DFT results

PBEsol+D3 gives the (11-20) surface of rhombohedral ordered Mg<sub>0.5</sub>Zn<sub>0.5</sub>Se [R3m] (6.1 Å slab) an E<sub>vac</sub> − E<sub>CBM</sub> of 3.26 eV.

PBE predicts that cubic SrPbTi<sub>2</sub>O<sub>6</sub> [Fm-3m] has a theoretical density of 6.527 g/cm³, a mean nearest-neighbour (NN) spacing of 2.142 Å, a unit-cell parameter a of 7.911 Å, an average nearest-neighbor distance around Sr (CN = 12) of 2.797 Å and an average nearest-neighbor distance around Pb (CN = 12) of 2.797 Å.

PBEsol+D3(BJ) predicts that the (010) surface of ferroelectric NaNO<sub>2</sub> (10.8 Å slab) (remark: doubtful: it includes the strain energy of another functional's geometry) has a surface formation energy of 0.50 J m⁻².

PBEsol predicts that neutral interstitial H in ε-HfH<sub>2</sub> [I4/mmm] (supercell of 48 atoms, under hydrogen-rich conditions) has an E<sub>f</sub> of 0.42 eV.